* hexagonal Sc10Ga3Sb3 (P-62m, hexagonal): HSE06 electronic density of states near the Fermi level (within about 0.4 eV) 0.488 states/eV per atom
* ullmannite-type IrSbS: revM11 theoretical bandgap 7.18 eV
* trigonal Mo2Cr (P-3m1, trigonal), Re dopant on a Mo site, on 1 of 18 sublattice sites: TASK (remark: doubtful) electronic density of states near the Fermi level (within about 0.4 eV) 0.689 states/eV per atom
* orthorhombic ordered Mg0.75Hg0.25S (Cmmm, orthorhombic), neutral Mg vacancy (site 2 of 2), 32-atom cell, chemical potentials of the pure elements: MS0 (remark: doubtful: it includes the strain energy of another functional's geometry) formation energy E_f 4.41 eV
* orthorhombic SrCa2Zn2 (Cmmm, orthorhombic): rev-vdW-DF2 atomic volume 31.4 A^3/atom
* YCoRuGe2 (I-4m2), (100) surface, 4.0 Å film: rMGGAC theoretical bandgap 0.00 eV
* monoclinic Sc4N2Se3 (C2/m, monoclinic), (010) surface plane, thickness t = 3.7 Å: LDA EA 3.78 eV
* TaRu2In (P4/mmm), (110) surface, 9.0 Å film: r2SCAN+rVV10 WF 4.72 eV
* orthorhombic CdHg2SeTe2 (Imm2, orthorhombic), (100) surface plane, thickness t = 11.3 Å: PBEsol surface energy per unit area 0.22 J m-2
* TaMo2Se6 (Cm): rev-vdW-DF2 ΔHf -0.72 eV/atom
* orthorhombic TaRhSi (Pnma, orthorhombic): BEEF-vdW electronic density of states near the Fermi level (within about 0.4 eV) 0.348 states/eV per atom
* dreyerite (bismuth vanadate), Li dopant on a vanadium site, with 12.5% lithium: r2SCAN total spin moment per cell 2 μ_B, largest local spin magnetic moment μ_spin 0.352 μ_B
* rhombohedral Mo2O3 (molybdenum(III) oxide) (R-3c, rhombohedral), (10-11) surface plane, thickness t = 9.7 Å: r2SCAN surface energy per unit area 2.38 J m-2
* tetragonal Al2CS (I-42d, tetragonal): r2SCAN+D3(BJ) theoretical bandgap 2.07 eV
* V3W2Mo3 (Immm), (010) surface, 6.5 Å film: HSE06 (remark: doubtful: it includes the strain energy of another functional's geometry) surface energy per unit area 3.42 J m-2
* trigonal NiAl5 (P-3m1, trigonal), (10-10) surface plane, thickness t = 9.8 Å: r2SCAN mean NN distance 2.561 Å, extent of the slab's atomic coordinates along the surface normal 9.410 Å, minimum distance between any two atoms 2.349 Å
* trigonal Nb2MoSe4Te2 (P3m1, trigonal), Ta dopant on a Nb site (site 2 of 2), with 25% tantalum: rVV10 (remark: doubtful) electronic density of states near the Fermi level (within about 0.4 eV) 0.633 states/eV per atom, total spin moment per cell 1.424 μ_B, largest local spin magnetic moment μ_spin 0.333 μ_B
* cubic Nb6CoRh (Pm-3, cubic): LAK atomic volume 17.3 A^3/atom
* orthorhombic Ag2Te3 (Immm, orthorhombic), (001) surface plane, thickness t = 5.0 Å: r2SCAN surface energy per unit area 0.27 J m-2
* HfFeB4 (Cmmm): MACE-MPA-0 (machine-learned potential) (remark: without LO-TO splitting) maximum zone-center phonon frequency (no LO-TO splitting) 1000 1/cm
* triclinic Cs2AuCuTeSe (P1, triclinic): r2SCAN arithmetic mean of the Voigt and Reuss shear moduli 5.28 GPa, VRH-averaged elastic modulus E 14.08 GPa, Hill-averaged Poisson ratio 0.333, longitudinal wave velocity of the polycrystalline aggregate 2.068 km/s, shear sound speed (polycrystalline) 1.036 km/s, Debye characteristic temperature from elastic data 100.1 K
* Co2NiAg (I4/mmm), (100) surface, 5.4 Å film: HSE06 (remark: doubtful) WF 4.12 eV
* monoclinic In6GaTe4Se3 (Cm, monoclinic), neutral In vacancy (site 3 of 6), 42-atom cell, chemical potentials of the pure elements: MS-PBEl (remark: doubtful: it includes the strain energy of another functional's geometry) formation energy E_f 0.04 eV
* orthorhombic SrNiGe2 (Cmcm, orthorhombic), (001) surface plane, thickness t = 6.3 Å: PBEsol surface energy per unit area 1.07 J m-2